crystal & space group & functional & modulus of rigidity [GPa] & tensile modulus [GPa] \\
\hline
KNa5Ba3O6 & P21/m & r²SCAN+rVV10 & 31 & 78 \\
Y2VO4(AsO4) & I-4m2 & r2SCAN meta-GGA & 56 & 148 \\
Ni2InSnO6 & R3 & r2SCAN meta-GGA & 78 & 205 \\
double perovskite LiLa2TaO6 & - & r2SCAN meta-GGA & 57 & 145 \\
Cs3TlNi2Te3S & P21 & r2SCAN meta-GGA & 8 & 21 \\
IrGe2 & Cmce & r2SCAN meta-GGA & 66 & 174 \\
Sc2RhAu2 & I4/mmm & r2SCAN meta-GGA & 35 & 97 \\
SrCa2SiO5 & P-4c2 & r2SCAN meta-GGA & 45 & 109 \\
Sc2GaTe & P21/m & r2SCAN meta-GGA & 46 & 115 \\
Pt2BiSb & P-6m2 & r²SCAN+rVV10 & 32 & 88 \\
SrFe7Sc15InS32 & Cm & r2SCAN meta-GGA & 33 & 86 \\
Mo2Ru5Zn3 & Cmcm & r2SCAN meta-GGA & 94 & 248 \\
Sc3SiS2 & Immm & r2SCAN meta-GGA & 66 & 160 \\
TaIO5 & Pm & r2SCAN meta-GGA & 41 & 107 \\
BaHf2N3 & P-3m1 & r2SCAN meta-GGA & 120 & 292 \\
Ca5Lu4Ge10 & Cmmm & r2SCAN meta-GGA & 41 & 100 \\
Rh4As3Se5 & R3 & r2SCAN meta-GGA & 79 & 197 \\
PtTi4O10 & I41/a & r2SCAN meta-GGA & 62 & 168 \\
Ti3VC3N & I4132 & r2SCAN meta-GGA & 214 & 514 \\
Mg2PtO4 & I-42d & r2SCAN meta-GGA & 64 & 169 \\
ZrNbSi & P4/nmm & r2SCAN meta-GGA & 55 & 147 \\
Ti2Nb2C3As & P63/mmc & DFT (PBEsol) & 142 & 356 \\
ZrTc & Pm-3m & r2SCAN meta-GGA & 70 & 186 \\
Pt3Ge & Cmcm & r2SCAN meta-GGA & 47 & 132 \\